Simulation summary

Calculations on tetragonal ZnMnS2 (P4/mmm, no. 123) with PET-OMat-S (machine-learned potential) yield a compression modulus of 70 GPa. With SevenNet-l3i5+D3(BJ) (machine-learned potential), we obtain for rhombohedral SnSb2Se2Te2 (R3m, no. 160) a compression modulus of 43 GPa. With DFT-PBEsol, we obtain for monoclinic Al2InSc2N5 (C2/m, no. 12) a compression modulus of 210 GPa. Calculations on rhombohedral GaAl2TiO6 (R3, no. 146) with MACE-MPA-0 (machine-learned potential) yield a compression modulus of 201 GPa.